| crystal | space group | theory | remark | energy of mixing from CdHg6SeTe6 and CdHg6SeS6 in the Imm2 structure [meV/atom] |
|---|---|---|---|---|
| CdHg6SeTeS5 | Cm | DFT-LDA | doubtful: it includes the strain energy of another functional's geometry | 6.674 |